Computed values

formula	case	theory	remark	transition level (0/−2) below E_c [eV]
interstitial O in amorphous InGaZnO4 (cooled at 3 K/ps)	at a site where it rests at charge 0 as a peroxide ion, with O bonded to Ga at 2.01 Å, In at 2.19 Å, In at 2.30 Å, and O bonded to Zn at 1.96 Å, In at 2.42 Å	HSE06 hybrid DFT	a learned potential made the glass; not checked against measurements, and a related check on crystals missed; the RPA puts such levels lower in energy; one site in one model	0.89